Computed values

A surface Ni atom (bonded to 6 Al and 4 Ni, and to C of the adsorbate; 0.1 Å below the adsorbate-free surface's top heavy atom; one of 2 alike) beside reacted ZnMe2 (split into CH3Zn (on Al and Ni) and CH3 (on Al and Ni)) on clean NiAl(110) surface (coverage 1.08 per nm²) was studied in r²SCAN+rVV10 (remark: other products may be lower), where its shortest Ni–Al bond equals 2.43 Å, its longest Ni–Al bond length equals 2.55 Å, its shortest Ni–Ni bond length equals 2.72 Å, its longest Ni–Ni bond length equals 2.92 Å and its Ni–C bond length to the adsorbate equals 2.23 Å.